DFT results

According to GAM, Re$_{2}$Se$_{5}$Sn$_{2}$Te$_{3}$ [P3m1] has a DOS within ~0.4 eV of E$_{F}$ of 0.590 states/eV per atom.
According to optPBE-vdW, NbV$_{4}$Zr [Cm] has a DOS within ~0.4 eV of E$_{F}$ of 1.516 states/eV per atom.
At the HSE03 level, Al$_{2}$O$_{7}$W$_{2}$ [C2/m] shows a DOS within ~0.4 eV of E$_{F}$ of 0.164 states/eV per atom.
At the PBEsol level, Co$_{4}$FeMn$_{2}$Ni$_{5}$ [Pmm2] (+3% biaxial strain parallel to (001), zero out-of-plane strain) shows a DOS within ~0.4 eV of E$_{F}$ of 1.290 states/eV per atom, a spin polarisation of the electronic states near the Fermi level of -7.84 %, a largest local magnetic moment (spin contribution) of 2.975 μB and a mean in-plane stress σ$_{∥}$ (positive = tensile) of 11.05 GPa.
At the r2SCAN level, BaBi$_{4}$CaCd$_{2}$ [Imma] (remark: doubtful) shows a DOS within ~0.4 eV of E$_{F}$ of 0.254 states/eV per atom.
According to PBEsol, tin ditelluride (SnTe$_{2}$) [Fd$\bar{3}$m] has a DOS within ~0.4 eV of E$_{F}$ of 0.678 states/eV per atom, a modulus of rigidity (Hill average) of 8.68 GPa, an E$_{Hill}$ of 23.77 GPa, an elastic tensor component C$_{11}$ of 41.36 GPa, an elastic tensor component C$_{12}$ of 24.79 GPa and an elastic tensor component C$_{44}$ of 8.95 GPa.
At the r2SCAN level, C$_{10}$H$_{10}$CuN$_{2}$S$_{8}$ [P$\bar{1}$] shows a DOS within ~0.4 eV of E$_{F}$ of 0.153 states/eV per atom.
According to PBEsol, Cr$_{6}$HfN$_{8}$Zr [Fmmm] (in the unit cell of HfZrTi$_{6}$N$_{8}$) has a DOS within ~0.4 eV of E$_{F}$ of 0.560 states/eV per atom, a spin polarisation of the electronic states near the Fermi level of 52.57 % and a largest local magnetic moment (spin contribution) of 2.681 μB.
At the PBEsol level, Ba$_{4}$O$_{8}$SnW [P4/mmm] shows a DOS within ~0.4 eV of E$_{F}$ of 0.221 states/eV per atom.
At the SOGGA11 level, Rh4CuNiAl6 [C2/m] shows a DOS within ~0.4 eV of E$_{F}$ of 0.411 states/eV per atom.
According to r2SCAN, GeNi$_{6}$Sc$_{4}$Si [P$\bar{3}$m1] (+0.8% uniaxial deformation along [11$\bar{2}$0]) has a DOS within ~0.4 eV of E$_{F}$ of 0.568 states/eV per atom, a ΔE vs. the undeformed cell of 0.654 meV atom⁻¹ and a uniaxial normal stress (compression negative) of 1.860 GPa.
At the r2SCAN+D3(BJ) level, Mo$_{3}$S$_{7}$TeV [P3m1] shows a DOS within ~0.4 eV of E$_{F}$ of 0.162 states/eV per atom, a spin polarisation of the electronic states near the Fermi level of -33.92 % and a largest local magnetic moment (spin contribution) of 0.956 μB.
According to PBEsol, Ga$_{7}$N$_{5}$P$_{2}$ [I$\bar{4}$m2] (-1% uniaxial deformation along [001]) has a DOS within ~0.4 eV of E$_{F}$ of 0.075 states/eV per atom, a ΔE vs. the undeformed cell of 0.451 meV atom⁻¹ and a uniaxial normal stress (compression negative) of -1.143 GPa.
At the r2SCAN level, Cu$_{4}$Ni [P4$_{2}$/m] (pressurized to 8 GPa) shows a DOS within ~0.4 eV of E$_{F}$ of 0.441 states/eV per atom.
According to r2SCAN+D3(BJ), Mo$_{3}$Se$_{6}$Te$_{2}$Ti [Imm2] (pressurized to 8 GPa) has a DOS within ~0.4 eV of E$_{F}$ of 0.361 states/eV per atom.
At the SOGGA11 level, CoMo$_{5}$Nb$_{6}$ [Immm] shows a DOS within ~0.4 eV of E$_{F}$ of 0.696 states/eV per atom.